DFT results

1. SrAg2GeSi [I4mm, #107]: PBEsol (remark: without LO-TO splitting) highest-frequency Γ mode without LO–TO splitting 328 1/cm
2. CaZnIn4 [Cmcm]: PBEsol (remark: without LO-TO splitting) highest-frequency Γ mode without LO–TO splitting 167 1/cm
3. Pd3Se [Cmcm, #63]: PBEsol (remark: without LO-TO splitting) highest-frequency Γ mode without LO–TO splitting 265 1/cm
4. MgCo3Al2 [P4/mmm]: PET-OMat-S (machine-learned potential) (remark: without LO-TO splitting) highest-frequency Γ mode without LO–TO splitting 381 1/cm
5. Cd4ZnSeTe4 [Cm, #8]: PBEsol (remark: without LO-TO splitting) highest-frequency Γ mode without LO–TO splitting 201 1/cm
6. NbPt3Al2 [P4/mmm, #123]: PBEsol (remark: without LO-TO splitting) highest-frequency Γ mode without LO–TO splitting 341 1/cm
7. Pd3In [Pmmn]: PET-OMat-S (machine-learned potential) (remark: without LO-TO splitting) highest-frequency Γ mode without LO–TO splitting 190 1/cm
8. Mg2Y3 [P4/mmm, #123]: PET-MAD-S 1.6 (machine-learned potential) (remark: without LO-TO splitting) highest-frequency Γ mode without LO–TO splitting 227 1/cm
9. Co4Pd3 [Immm, #71]: PET-OMat-S (machine-learned potential) (remark: without LO-TO splitting) highest-frequency Γ mode without LO–TO splitting 247 1/cm
10. SnPtO4 [C2/m, #12]: SevenNet-l3i5+D3(BJ) (machine-learned potential) (remark: without LO-TO splitting) highest-frequency Γ mode without LO–TO splitting 560 1/cm
11. PdPtGe [I-4m2, #119]: PBEsol (remark: without LO-TO splitting) highest-frequency Γ mode without LO–TO splitting 231 1/cm
12. Rh2NiAl4 [R-3m]: SevenNet-l3i5 (machine-learned potential) (remark: without LO-TO splitting) highest-frequency Γ mode without LO–TO splitting 321 1/cm
13. Sr2CuO2ClBr [I4mm, #107]: PBEsol (remark: without LO-TO splitting) highest-frequency Γ mode without LO–TO splitting 512 1/cm
14. IrCo7Ni2 [C2/m]: PBEsol (remark: without LO-TO splitting) highest-frequency Γ mode without LO–TO splitting 289 1/cm
15. BaAg2InSe4 [I-42m, #121]: PBEsol (remark: without LO-TO splitting) highest-frequency Γ mode without LO–TO splitting 203 1/cm
16. V9W [P21/m]: MACE-MPA-0 (machine-learned potential) (remark: without LO-TO splitting) highest-frequency Γ mode without LO–TO splitting 276 1/cm
17. FrCuAs [C2/m, #12]: PET-MAD-S 1.6 (machine-learned potential) (remark: without LO-TO splitting) highest-frequency Γ mode without LO–TO splitting 296 1/cm
18. GaAlS3 [Pnma, #62]: PET-OMat-S (machine-learned potential) (remark: without LO-TO splitting) highest-frequency Γ mode without LO–TO splitting 421 1/cm
19. NaAgF2 [R-3m]: r2SCAN (remark: without LO-TO splitting) highest-frequency Γ mode without LO–TO splitting 471 1/cm
20. Ca3Al2Ge4 [C2/m, #12]: PBEsol (remark: without LO-TO splitting) highest-frequency Γ mode without LO–TO splitting 318 1/cm
21. Ni2AuGa [Pmma]: PBEsol (remark: without LO-TO splitting) highest-frequency Γ mode without LO–TO splitting 262 1/cm
22. Ni5Si [Cmmm, #65]: r2SCAN (remark: doubtful; without LO-TO splitting) highest-frequency Γ mode without LO–TO splitting 333 1/cm
23. Pd6Au2Ag [C2/m]: SevenNet-l3i5 (machine-learned potential) (remark: without LO-TO splitting) highest-frequency Γ mode without LO–TO splitting 166 1/cm
24. Y6RhZn5 [Cmmm]: PBEsol (remark: without LO-TO splitting) highest-frequency Γ mode without LO–TO splitting 183 1/cm
25. LaIn6 [P4/nbm, #125]: MACE-MPA-0 (machine-learned potential) (remark: without LO-TO splitting) highest-frequency Γ mode without LO–TO splitting 169 1/cm
26. CsPdBr3 [C2/m, #12]: PET-OMat-S (machine-learned potential) (remark: without LO-TO splitting) highest-frequency Γ mode without LO–TO splitting 250 1/cm
27. BaHfS3 [R-3c, #167]: PET-MAD-S 1.6 (machine-learned potential) (remark: without LO-TO splitting) highest-frequency Γ mode without LO–TO splitting 446 1/cm
28. LaY5Al4 [P4/mmm, #123]: PBEsol (remark: without LO-TO splitting) highest-frequency Γ mode without LO–TO splitting 238 1/cm
29. Ni2AgIn2 [P-3m1, #164]: PBEsol (remark: without LO-TO splitting) highest-frequency Γ mode without LO–TO splitting 231 1/cm
30. RuCoCu2Al6 [P3m1, #156]: MACE-MPA-0 (machine-learned potential) (remark: without LO-TO splitting) highest-frequency Γ mode without LO–TO splitting 364 1/cm
31. Sn2HgS3 [I4/mmm, #139]: PBEsol (remark: without LO-TO splitting) highest-frequency Γ mode without LO–TO splitting 187 1/cm
32. Ca2W2N5 [C2/m, #12]: PET-MAD-S 1.6 (machine-learned potential) (remark: without LO-TO splitting) highest-frequency Γ mode without LO–TO splitting 902 1/cm